First-principles data

We ran LAK with a full core hole on r2SCAN geometries on an O atom (of a hydroxyl; neighbours Zn at 2.02 Å (which has 4 O), Zn at 2.06 Å (5 O), Zn at 2.06 Å (4 O); H at 0.975 Å; 0.97 Å from the defect) at interstitial H (charge +1; as a hydroxyl; nearest metals Zn at 2.4 Å, Zn at 2.4 Å, Zn at 2.5 Å, Zn at 2.6 Å and Zn at 2.8 Å) in amorphous gallium-zinc oxide (1:5 Ga:Zn) (remark: such values missed their lab check; a learned potential made the glass; includes a lasting rearrangement of the glass) and found that its shift in the O K-edge absorption threshold with respect to the same atom without the defect is 1.26 eV and its ΔE_centroid (O K-edge XAS, relative to the same atom without the defect) is 0.56 eV.

When an O atom (of a hydroxyl; neighbours Ga at 1.84 Å (which has 4 O), Ga at 1.93 Å (5 O); H at 1.008 Å; 1.01 Å from the defect) at interstitial H (charge +1; as a hydroxyl; nearest metals Ga at 2.3 Å, Ga at 2.5 Å, Ga at 2.5 Å, Ga at 2.7 Å and Zn at 2.8 Å) in amorphous Ga-Zn oxide (Ga:Zn = 2:1) is calculated with r2SCAN with half a core hole (remark: such values missed their lab check; a learned potential made the glass; includes a lasting rearrangement of the glass), the shift in the O K-edge absorption threshold with respect to the same atom without the defect is 1.65 eV and the ΔE_centroid (O K-edge XAS, relative to the same atom without the defect) is 1.53 eV.

When the O atom (of those within 4 Å) whose 1s level changes most at an O vacancy (charge +2) in amorphous indium-gallium oxide (1:1 In:Ga) is calculated with r2SCAN with half a core hole (remark: such values missed their lab check; a learned potential made the glass; some sites aren't minima in HSE06; some sites include a lasting rearrangement of the glass), the site-averaged O K-edge onset shift ΔE_onset for O bonded to 2 In and 1 Ga (10 sites, relative to the same atom in the defect-free cell) is -0.14 eV, the site-averaged O K-edge onset shift ΔE_onset for O bonded to 2 In and 2 Ga (3 sites, relative to the same atom in the defect-free cell) is 0.18 eV, the site-matched ΔE_0 of the O K edge onset relative to the pristine host, averaged over 3 sites bonded to 3 In is -0.43 eV, the site-averaged O K-edge onset shift ΔE_onset for O bonded to 3 In and 1 Ga (9 sites, relative to the same atom in the defect-free cell) is 0.08 eV, the site-matched ΔE_0 of the O K edge onset relative to the pristine host, averaged over 3 sites bonded to 4 In is 0.11 eV and the site-averaged O K-edge onset shift ΔE_onset for O bonded to 1 In and 2 Ga (9 sites, relative to the same atom in the defect-free cell) is -0.15 eV.

When an O atom (neighbours Zn at 1.95 Å (which has 4 O), In at 2.02 Å (5 O), In at 2.04 Å (4 O); 2.39 Å from the defect) at an O vacancy (charge +2; the missing O was bonded to 3 In and 1 Zn; nearest metals In at 2.3 Å, Zn at 2.5 Å, In at 2.7 Å, In at 3.2 Å and In at 3.3 Å) in amorphous indium-zinc oxide (1:2 In:Zn) is calculated with r2SCAN with half a core hole (remark: such values missed their lab check; a learned potential made the glass), the shift in the O K-edge absorption threshold with respect to the same atom without the defect is 0.01 eV and the ΔE_centroid (O K-edge XAS, relative to the same atom without the defect) is -0.14 eV.

We ran LAK with a full core hole on r2SCAN geometries on an O atom (of a hydroxyl; neighbours Ga at 1.85 Å (which has 4 O), Ga at 1.93 Å (5 O); H at 1.021 Å; 1.02 Å from the defect) at interstitial H (charge +1; as a hydroxyl; nearest metals Ga at 2.3 Å, Ga at 2.3 Å, Ga at 2.5 Å, Ga at 2.5 Å and Ga at 3.1 Å) in amorphous Ga2O3 (remark: such values missed their lab check; a learned potential made the glass) and found that its shift in the O K-edge absorption threshold with respect to the same atom without the defect is 1.45 eV and its ΔE_centroid (O K-edge XAS, relative to the same atom without the defect) is 1.22 eV.

We ran r2SCAN with a full core hole on an O atom (of a hydroxyl; neighbours Ga at 1.99 Å (which has 5 O), In at 2.25 Å (6 O), In at 2.28 Å (6 O); H at 1.008 Å; 1.01 Å from the defect) at interstitial H (charge +1; as a hydroxyl; nearest metals In at 2.6 Å, In at 2.6 Å, Ga at 2.6 Å, Ga at 2.7 Å and In at 3.0 Å) in amorphous 3:2:1 indium-gallium-zinc oxide (remark: such values missed their lab check; a learned potential made the glass) and found that its shift in the O K-edge absorption threshold with respect to the same atom without the defect is 1.92 eV and its ΔE_centroid (O K-edge XAS, relative to the same atom without the defect) is 0.92 eV.

We ran r2SCAN with a full core hole on an O atom (neighbours In at 2.17 Å (which has 5 O), In at 2.18 Å (4 O), In at 2.26 Å (6 O), In at 2.30 Å (6 O); 3.77 Å from the defect) at an O vacancy (charge 0; the missing O was bonded to 2 In and 1 Zn; nearest metals In at 1.5 Å, In at 1.9 Å, Zn at 2.1 Å, Zn at 3.6 Å and In at 3.6 Å) in amorphous In-Zn oxide (In:Zn = 2:1) (remark: such values missed their lab check; a learned potential made the glass; includes a lasting rearrangement of the glass) and found that its shift in the O K-edge absorption threshold with respect to the same atom without the defect is -0.03 eV and its ΔE_centroid (O K-edge XAS, relative to the same atom without the defect) is -0.08 eV.

We ran r2SCAN with a full core hole on an O atom (of a hydroxyl; neighbours Zn at 1.99 Å (which has 4 O), Zn at 1.99 Å (4 O), Zn at 1.99 Å (4 O); H at 1.033 Å; 1.03 Å from the defect) at interstitial H (charge +1; as a hydroxyl; nearest metals Zn at 2.4 Å, Zn at 2.4 Å, Zn at 2.5 Å, Zn at 2.5 Å and In at 3.0 Å) in amorphous indium-zinc oxide (1:3 In:Zn) (remark: such values missed their lab check; a learned potential made the glass; includes a lasting rearrangement of the glass) and found that its shift in the O K-edge absorption threshold with respect to the same atom without the defect is 1.32 eV and its ΔE_centroid (O K-edge XAS, relative to the same atom without the defect) is 1.27 eV.

We ran r2SCAN with half a core hole on an O atom (of a hydroxyl; neighbours Ga at 1.89 Å (which has 4 O), Zn at 2.03 Å (4 O), Zn at 2.13 Å (5 O); H at 1.018 Å; 1.02 Å from the defect) at interstitial H (charge +1; as a hydroxyl; nearest metals Ga at 2.2 Å, Zn at 2.4 Å, Zn at 2.4 Å, Zn at 2.5 Å and In at 2.7 Å) in amorphous InGaZnO4 quenched at 3 K/ps (remark: such values missed their lab check; a learned potential made the glass) and found that its shift in the O K-edge absorption threshold with respect to the same atom without the defect is 1.90 eV and its ΔE_centroid (O K-edge XAS, relative to the same atom without the defect) is 1.32 eV.

When an O atom (neighbours Ga at 2.02 Å (which has 4 O), In at 2.10 Å (5 O), Ga at 2.20 Å (5 O), In at 2.23 Å (5 O); 2.4 Å from the defect) at an O vacancy (charge 0; the missing O was bonded to 3 In and 1 Ga; nearest metals Ga at 1.8 Å, In at 2.0 Å, In at 2.0 Å, In at 2.8 Å and In at 3.6 Å) in amorphous indium-gallium oxide (1:2 In:Ga) is calculated with r2SCAN with a full core hole (remark: such values missed their lab check; a learned potential made the glass), the shift in the O K-edge absorption threshold with respect to the same atom without the defect is -0.43 eV and the ΔE_centroid (O K-edge XAS, relative to the same atom without the defect) is -0.36 eV.

We ran r2SCAN with a full core hole on an O atom (neighbours Zn at 1.94 Å (which has 4 O), Zn at 2.04 Å (4 O), In at 2.17 Å (6 O), In at 2.45 Å (4 O); 3.85 Å from the defect) at an O vacancy (charge 0; the missing O was bonded to 1 In and 2 Zn; nearest metals Zn at 1.7 Å, In at 1.8 Å, Zn at 2.3 Å, Zn at 3.4 Å and Zn at 3.5 Å) in amorphous indium-zinc oxide (1:1 In:Zn) (remark: such values missed their lab check; a learned potential made the glass; the structure isn't a minimum in HSE06) and found that its shift in the O K-edge absorption threshold with respect to the same atom without the defect is -0.06 eV and its ΔE_centroid (O K-edge XAS, relative to the same atom without the defect) is 0.05 eV.

When an O atom (of a hydroxyl; neighbours Zn at 1.97 Å (which has 5 O), Zn at 2.05 Å (5 O), Zn at 2.09 Å (5 O); H at 0.969 Å; 0.97 Å from the defect) at interstitial H (charge +1; as a hydroxyl; nearest metals Zn at 2.4 Å, Zn at 2.5 Å, Zn at 2.5 Å, Zn at 2.6 Å and Zn at 2.6 Å) in amorphous indium-zinc oxide (1:5 In:Zn) is calculated with r2SCAN with a full core hole (remark: such values missed their lab check; a learned potential made the glass; includes a lasting rearrangement of the glass), the shift in the O K-edge absorption threshold with respect to the same atom without the defect is 1.25 eV and the ΔE_centroid (O K-edge XAS, relative to the same atom without the defect) is 1.27 eV.